[r²SCAN with spin–orbit coupling] Zr3VFe8 (space group R3m): magnetocrystalline anisotropy constant = 0.52 MJ/m³, E_MAE = 0.063 meV per magnetic atom, magnetocrystalline anisotropy field μ₀H_A = 1.5 T, magnetic hardness parameter κ = 0.92, BH_max limit = 156 kJ/m³
[r²SCAN with spin–orbit coupling] orthorhombic Mn3Pt4Cu (space group No. 47): magnetocrystalline anisotropy constant = 0.49 MJ/m³, E_MAE = 0.12 meV per magnetic atom, magnetocrystalline anisotropy field μ₀H_A = 2.7 T, magnetic hardness parameter κ = 1.70, BH_max limit = 42 kJ/m³
[r²SCAN with spin–orbit coupling] monoclinic HfTi2Te4 (space group No. 12): magnetocrystalline anisotropy constant = 0.19 MJ/m³, E_MAE = 0.10 meV per magnetic atom
[r²SCAN with spin–orbit coupling] tetragonal FePd2Pt (space group No. 123): magnetocrystalline anisotropy constant = 1.73 MJ/m³, E_MAE = 0.62 meV per magnetic atom, magnetocrystalline anisotropy field μ₀H_A = 4.7 T, magnetic hardness parameter κ = 1.59, BH_max limit = 171 kJ/m³
[r²SCAN with spin–orbit coupling] orthorhombic Mn5Co6As (space group No. 71): magnetocrystalline anisotropy constant = 0.0034 MJ/m³, E_MAE = 0.0003 meV per magnetic atom
[r²SCAN with spin–orbit coupling] tetragonal Ca2CuFeO3S (space group No. 129): magnetocrystalline anisotropy constant = -0.25 MJ/m³, E_MAE = -0.17 meV per magnetic atom
[r²SCAN with spin–orbit coupling] orthorhombic La2Mg4CoPt (space group No. 38): magnetocrystalline anisotropy constant = 0.25 MJ/m³, E_MAE = 0.29 meV per magnetic atom
[r²SCAN with spin–orbit coupling] Sc2MnInC (space group P4/mmm): magnetocrystalline anisotropy constant = -0.32 MJ/m³, E_MAE = -0.17 meV per magnetic atom
[r²SCAN with spin–orbit coupling] NiPt6Au (space group P4/mmm): magnetocrystalline anisotropy constant = 0.062 MJ/m³, E_MAE = 0.047 meV per magnetic atom
[r²SCAN with spin–orbit coupling] CaMnCl6 (space group C2): magnetocrystalline anisotropy constant = 0.0012 MJ/m³, E_MAE = 0.0015 meV per magnetic atom
[r²SCAN with spin–orbit coupling] orthorhombic La2CoCuAu (space group No. 63): magnetocrystalline anisotropy constant = 0.15 MJ/m³
[r²SCAN with spin–orbit coupling] tetragonal CoNiPdPt (space group No. 119): magnetocrystalline anisotropy constant = -4.82 MJ/m³, E_MAE = -0.80 meV per magnetic atom
[r²SCAN with spin–orbit coupling] orthorhombic TiMnSb (space group No. 62): magnetocrystalline anisotropy constant = 0.026 MJ/m³, E_MAE = 0.0091 meV per magnetic atom, magnetocrystalline anisotropy field μ₀H_A = 0.16 T, magnetic hardness parameter κ = 0.43, BH_max limit = 34 kJ/m³
[r²SCAN with spin–orbit coupling] Fe2As (space group F-43m): magnetocrystalline anisotropy constant = -0.47 MJ/m³, E_MAE = -0.063 meV per magnetic atom
[r²SCAN with spin–orbit coupling] trigonal YMgCo2Ge2 (space group No. 164): magnetocrystalline anisotropy constant = -0.34 MJ/m³, E_MAE = -0.10 meV per magnetic atom
[r²SCAN with spin–orbit coupling] tetragonal NiRh5Al4 (space group No. 123): magnetocrystalline anisotropy constant = 0.12 MJ/m³, E_MAE = 0.099 meV per magnetic atom